| compound | space group | case | theory | remark | specific surface energy [J m-2] |
|---|---|---|---|---|---|
| Cu3S3Sb(201) surface | Pnma, #62 | - | r²SCAN+rVV10 | - | 0.6 |
| Be3ReSiW(21-30) surface | P6_3mc, #186 | - | r²SCAN | - | 2.3 |
| Ir7Ta(111) surface | P4/mmm, #123 | - | r²SCAN | - | 2.9 |
| AsGe(001) surface | C2/m, #12 | - | r²SCAN | - | 0.0 |
| ZrSeS | P-3m1 | (0001) surface | r²SCAN | - | 0.0 |
| AlNaTe2(110) surface | I4/mcm, #140 | - | r²SCAN+rVV10 | may be polar | 0.8 |
| CuInP4Si2(102) surface | I-42m, #121 | - | r²SCAN+rVV10 | - | 1.0 |
| ordered Sn0.5Si0.5I4(110) surface | P2_13, #198 | - | r²SCAN+rVV10 | - | 0.1 |
| PtZr(001) surface | P4/nmm, #129 | - | r²SCAN | - | 1.5 |
| ClO12P3Sr5(0001) surface | P6_3/m, #176 | - | r²SCAN | may be polar | 1.2 |
| Ba2CuInO3Te(203) surface | P4/nmm, #129 | - | r²SCAN | - | 0.6 |
| ScTe2 | Pa-3 | (210) surface | r²SCAN+rVV10 | perhaps lowered by a distortion | 0.3 |
| B4Co4Y(001) surface | P4_2/nmc, #137 | - | r²SCAN | - | 2.3 |
| B5Mg2V(0001) surface | R-3m, #166 | - | r²SCAN | - | 1.0 |
| AlGa2Hf(110) surface | I-4m2, #119 | - | r²SCAN | - | 1.7 |
| MnPV(11-21) surface | P-62m, #189 | - | r²SCAN+rVV10 | - | 1.9 |
| AlB2-type B2Mn(11-22) surface | - | - | r²SCAN | - | 1.9 |
| MnMoN2(112) surface | Pbcm, #57 | - | r²SCAN | perhaps lowered by a distortion | 2.3 |
| Ca2HfNiO6(110) surface | P2_1/c, #14 | nonmagnetic calculation | r²SCAN | may be polar | 1.8 |
| chalcopyrite CuGaTe2(101) surface | - | - | r²SCAN+rVV10 | - | 0.6 |
| AlCaCoO4(100) surface | Pnma, #62 | nonmagnetic calculation | r²SCAN | - | 1.5 |
| CoGa5Ti(112) surface | P4/mmm, #123 | nonmagnetic calculation | r²SCAN | - | 1.0 |
| B2MgSi(201) surface | P4_2/mmc, #131 | - | r²SCAN | - | 1.2 |
| Ba2O6PbW(101) surface | C2/m, #12 | - | r²SCAN | perhaps lowered by a distortion | 0.5 |